Compound & Functional & d(C_ads–Rh_surf), shortest [Å] & Longest carbon-carbon bond length in the adsorbate [Å] & d(C–H) in the adsorbate [Å] \\
\hline
CHCCHCCHC on Rh(100) & rev-vdW-DF2 & 2.00 & 1.45 & 1.10 \\